Computed values

Within rev-vdW-DF2, SiHOC(CH3)(CHC(CH3)(O)) adsorbed on Ir(100) is found to have a shortest bond from adsorbate C to surface Ir of 2.12 Å, a shortest bond from adsorbate O to surface Ir of 2.02 Å, a shortest bond from adsorbate Si to surface Ir of 2.35 Å, a longest C-C bond length within the adsorbate of 1.52 Å, a longest C-O bond length within the adsorbate of 1.41 Å and a O-Si bond length within the adsorbate of 1.69 Å.